DFT results

Within r2SCAN+rVV10, ZrCl4 adsorbed on silicon (100)-(2×1) terminated with one Cl per dimer atom (non-dissociative adsorption, θ = 0.85 nm⁻²) is found to have a nearest nonbonded approach of adsorbate Zr to surface Cl of 3.66 angstrom and a largest Δd(Zr-Cl) on adsorption of 0.008 angstrom.